According to DFT-LDA, AuLaSi2 (space group R-3m) has a density of states within about 0.2 eV of the Fermi level of 0.208 states/eV per atom and a mean Fermi velocity of 4.580 10⁵ m/s.
At the HSE level, MgC2 (space group C2/m) shows a calculated smallest direct gap of 4.829 eV.